K2SnAs2 in Ibam, orthorhombic, +1.6% strain applied along the [010] axis
functional: r2SCAN
average volume per atom: 34.2 A^3/atom

Pd7Ag in Fm-3m
functional: EAM (force field)
average volume per atom: 14.9 A^3/atom